| formula | symmetry | case | theory | remark | result |
|---|---|---|---|---|---|
| sapphire (alumina) | - | S_O, net spin 0 μB at charge +4 and 1 μB at charge +3 | r2SCAN meta-GGA | it has rearranged away from the named sites; one charge is never the lowest (negative U); an unsure charge correction; the carrier changes its orbital on the way; such barriers missed their lab check, and real ones can be far lower | Marcus barrier height for electron trapping at the defect with charge +4 0.45 eV; classical barrier for hole capture at charge state +3 (configuration-coordinate diagram) 0.00 eV; Marcus barrier height for hole trapping at the defect with charge +3 0.00 eV |
| C | Fd-3m | F on C's site, net spin 2 μB at charge -1 and 1 μB at charge -2 | HSE06 hybrid DFT | such barriers missed their lab check, and real ones can be far lower | Marcus barrier height for electron trapping at the defect with charge -1 0.00 eV |
| wurtzite gallium nitride | - | Ir_Ga, net spin 0 μB at charge +2 and 1 μB at charge +1 | r2SCAN meta-GGA | such barriers missed their lab check, and real ones can be far lower | Marcus barrier height for electron trapping at the defect with charge +2 0.33 eV; classical barrier for hole capture at charge state +1 (configuration-coordinate diagram) 0.08 eV; Marcus barrier height for hole trapping at the defect with charge +1 0.06 eV |
| baddeleyite (zirconia) | - | Te_O, on the O site with 3 Zr neighbours at a mean 2.09 Å, net spin 0 μB at charge +2 and 1 μB at charge +1, in a metastable form at charge +1 | DD-r2SCAN | it has rearranged away from the named sites; one charge is never the lowest (negative U); such barriers missed their lab check, and real ones can be far lower | Marcus barrier height for electron trapping at the defect with charge +2 0.08 eV |
| m-hafnium oxide | - | Au_i, net spin 1 μB at charge +2 and 0 μB at charge +1 | r2SCAN meta-GGA | one charge is never the lowest (negative U); other motions may carry the capture; one vibration describes it poorly; such barriers missed their lab check, and real ones can be far lower | Marcus barrier height for electron trapping at the defect with charge +2 0.39 eV |
| beta-Ga2O3 | C2/m | Li on Ga's site, on the Ga site with 4 O neighbours at a mean 1.84 Å, net spin 2 μB at charge 0 and 1 μB at charge -1 | HSE06 hybrid DFT | the carrier changes its orbital on the way; the host also self-traps holes; such barriers missed their lab check, and real ones can be far lower | Marcus barrier height for hole trapping at the defect with charge -1 0.01 eV |
| silicon-I | - | Se_Si-As_Si complex, net spin 0 μB at charge +1 and 1 μB at charge 0 | HSE06 hybrid DFT | such barriers missed their lab check, and real ones can be far lower | Marcus barrier height for electron trapping at the defect with charge +1 0.08 eV |
| α-quartz silica | - | Cd_Si, net spin 0 μB at charge 0 and 1 μB at charge -1 | DD-r2SCAN | it has rearranged away from the named sites; a lower electronic state was found; the carrier changes its orbital on the way; one vibration describes it poorly; such barriers missed their lab check, and real ones can be far lower | Marcus barrier height for electron trapping at the defect with charge 0 0.13 eV; Marcus barrier height for hole trapping at the defect with charge -1 0.03 eV |
| cubic gallium phosphide | - | O_P, net spin 0 μB at charge +1 and 1 μB at charge 0 | HSE06 hybrid DFT | other motions may carry the capture; this level is far from its measurements; such barriers missed their lab check, and real ones can be far lower | Marcus barrier height for electron trapping at the defect with charge +1 0.17 eV |
| β-Si3N4 | P63/m | interstitial Ti, net spin 3 μB at charge +1 and 2 μB at charge 0 | DD-r2SCAN | one charge is never the lowest (negative U); the carrier changes its orbital on the way; such barriers missed their lab check, and real ones can be far lower | Marcus barrier height for electron trapping at the defect with charge +1 0.03 eV |
| magnesium oxide | Fm-3m | P_O, net spin 2 μB at charge +1 and 1 μB at charge 0 | DD-r2SCAN | the carrier changes its orbital on the way; such barriers missed their lab check, and real ones can be far lower | Marcus barrier height for hole trapping at the defect with charge 0 0.92 eV |
| 4H-silicon carbide | P63mc | Cu_Si, on the hexagonal site of Si, net spin 2 μB at charge -1 and 1 μB at charge -2 | DD-r2SCAN | such barriers missed their lab check, and real ones can be far lower | Marcus barrier height for electron trapping at the defect with charge -1 1.23 eV |
| cubic indium oxide | - | Fe_In, on the In site with 6 O neighbours at a mean 2.18 Å, net spin 3 μB at charge +2 and 4 μB at charge +1, in a metastable form at charge +1 | DD-r2SCAN | such barriers missed their lab check, and real ones can be far lower | Marcus barrier height for electron trapping at the defect with charge +2 1.07 eV |
| zinc-blende SiGe | F-43m | interstitial H, an ordered alloy, net spin 1 μB at charge 0 and 0 μB at charge -1 | HSE06 hybrid DFT | one charge is never the lowest (negative U); such barriers missed their lab check, and real ones can be far lower | Marcus barrier height for electron trapping at the defect with charge 0 1.34 eV; Marcus barrier height for hole trapping at the defect with charge -1 0.01 eV |
| zinc blende gallium arsenide | - | Ru_Ga, net spin 1 μB at charge 0 and 2 μB at charge -1 | HSE06 hybrid DFT | the spin is unsure; such barriers missed their lab check, and real ones can be far lower | Marcus barrier height for electron trapping at the defect with charge 0 0.02 eV; Marcus barrier height for hole trapping at the defect with charge -1 1.20 eV |
| wurtzite aluminum nitride | - | Ca_Al, net spin 2 μB at charge +1 and 1 μB at charge 0 | HSE06 hybrid DFT | the carrier changes its orbital on the way; such barriers missed their lab check, and real ones can be far lower | Marcus barrier height for hole trapping at the defect with charge 0 0.02 eV |
| HfZrO4 | Pc | Cu on Hf's site, net spin 3 μB at charge 0 and 2 μB at charge -1 | DD-r2SCAN | the same atoms are lower as another defect; the spin is unsure; the host also self-traps holes; such barriers missed their lab check, and real ones can be far lower | Marcus barrier height for hole trapping at the defect with charge -1 0.01 eV |
| IGZO | P2/m | Cr_Ga, with its cations ordered, net spin 1 μB at charge +2 and 2 μB at charge +1 | r2SCAN meta-GGA | from an extrapolated curve; such barriers missed their lab check, and real ones can be far lower | Marcus barrier height for electron trapping at the defect with charge +2 0.23 eV; classical barrier for hole capture at charge state +1 (configuration-coordinate diagram) 0.21 eV; Marcus barrier height for hole trapping at the defect with charge +1 0.21 eV |
| hexagonal lanthanum oxide | P-3m1 | Zn_La, net spin 2 μB at charge +1 and 1 μB at charge 0 | HISS | the same atoms are lower as another defect; the host also self-traps holes; such barriers missed their lab check, and real ones can be far lower | Marcus barrier height for hole trapping at the defect with charge 0 0.00 eV |